First-principles data

With r2SCAN meta-GGA, we obtain for the Y-Zn-Ga-Al compound YZnGa₂Al (No. 119) an interband contribution to ε2 at 0.5 eV of 63, an interband contribution to ε2 at 0.75 eV of 49, an interband contribution to ε2 at 1 eV of 31, an interband contribution to ε2 at 1.25 eV of 26, an interband contribution to ε2 at 1.5 eV of 31 and an interband contribution to ε2 at 2 eV of 23. With r2SCAN meta-GGA, we obtain for the Sr-Mg-Cu compound Sr₂MgCu₂ (No. 71) a saturation magnetisation μ_0M_s of 0.026 T and a P(EF) of 11 %.